Computed values

r²SCAN+rVV10 run on HfO2 in P42/nmc, Rh substituting for Hf, 1 in 8 finished: net μ_spin per cell = 1 μB, maximum site-projected spin moment = 0.727 μB
r²SCAN+D4 run on K3F2Br in Immm, #71, Te-on-Br substitution (Te(Br)), sublattice concentration 1/5 finished: net μ_spin per cell = 1 μB, maximum site-projected spin moment = 0.746 μB
r2SCAN meta-GGA run on Sc2YN3 in Pmmn, #59, C-on-N substitution (C(N)) (next to 4 Sc and 2 Y), x_C = 2.78% (remark: doubtful: the moment doesn't fit the electron count, so bands are partly filled on this k-mesh) finished: net μ_spin per cell = 0.705 μB, maximum site-projected spin moment = 0.255 μB
r²SCAN+rVV10 run on Sn2Pt9Co in P4/mmm, #123, neutral Pt-on-Sn antisite (Pt(Sn)), 24-atom supercell (remark: not the ground state; doubtful) finished: net μ_spin per cell = 7.282 μB
optPBE-vdW run on Cu2As2O7 in C2/c, #15, neutral O vacancy defect (Vac(O)) (site 3 of 4), 44-atom supercell (remark: not the ground state; doubtful: the moment doesn't fit the electron count, so bands are partly filled on this k-mesh) finished: net μ_spin per cell = 7.379 μB, maximum site-projected spin moment = 0.618 μB
DFT-LDA run on Ga3NAs2 in Pmm2, #25, neutral As vacancy defect (Vac(As)) (site 1 of 3), 24-atom supercell (remark: doubtful) finished: net μ_spin per cell = 0.001 μB, maximum site-projected spin moment = 0.000 μB
r2SCAN meta-GGA run on Ba2LaTaO6 in R-3, Sn substituting for La, 1 in 4 (remark: doubtful) finished: net μ_spin per cell = 0.407 μB, maximum site-projected spin moment = 0.110 μB
PBEsol+SOC run on trigonal GeSb4Te7, Ni-on-Ge substitution (Ni(Ge)), sublattice concentration 1/4 (remark: doubtful: the moment doesn't fit the electron count, so bands are partly filled on this k-mesh) finished: net μ_spin per cell = 1.737 μB, maximum site-projected spin moment = 0.881 μB, magnitude of the largest atomic orbital magnetic moment = 0.056 μB
TASK run on sellaite (MgF2), Ag-on-Mg substitution (Ag(Mg)), sublattice concentration 1/8 finished: net μ_spin per cell = 0.998 μB, maximum site-projected spin moment = 0.659 μB
PBEsol+D3 run on K2CaMgAs2 in P-4m2, Sn substituting for As, 1 in 8 finished: net μ_spin per cell = 1 μB, maximum site-projected spin moment = 0.488 μB
DFT (PBEsol) run on MnAg2F6 in C2/m, #12, Hg-on-Ag substitution (Hg(Ag)), sublattice concentration 1/6 finished: net μ_spin per cell = 10 μB, maximum site-projected spin moment = 3.236 μB
HSE06 hybrid DFT run on orthorhombic InS, Pd-on-In substitution (Pd(In)), sublattice concentration 1/16 finished: net μ_spin per cell = 0.992 μB, maximum site-projected spin moment = 0.485 μB
N12 run on PbTi2SnO6 in Amm2, neutral H interstitial, 30-atom cell (remark: doubtful) finished: net μ_spin per cell = 0.001 μB, maximum site-projected spin moment = 0.000 μB
r2SCAN meta-GGA run on scheelite-type VScO4 in I41/a, #88, neutral O vacancy defect (Va(O)), 24-atom supercell finished: net μ_spin per cell = 2 μB, maximum site-projected spin moment = 0.808 μB
DFT (PBEsol) run on β-K2SO4-type Ba2SiO4, Rb-on-Ba substitution (Rb(Ba)) (7-fold site), sublattice concentration 1/8 finished: net μ_spin per cell = 0.998 μB, maximum site-projected spin moment = 0.144 μB
DFT (PBEsol) run on 2H-SiC in P63mc, #186, Ir-on-Si substitution (Ir(Si)), x_Ir = 2.78% (remark: doubtful) finished: net μ_spin per cell = 1 μB, maximum site-projected spin moment = 0.235 μB